Task: estimate the PBE result for YMn2O4 (space group C2/c) (+1% biaxial strain in the (001) plane) (remark: not the ground state).
Answer: m_e* 1.13 m_e